[r²SCAN] Cu substituting for Co at the Σ5 (310)[001] symmetric tilt grain boundary in fluorite CoSi2, 1.12 solute atoms per nm² (remark: a lower structure may exist): nearest-neighbour Cu–Si spacing (minimum) = 2.42 Å, nearest-neighbour Cu–Co spacing (minimum) = 2.50 Å, Bader-analysis charge state of the copper solute (negative = electrons gained) = -0.02 e, grain boundary expansion relative to the clean boundary, measured along the boundary normal = 0.01 Å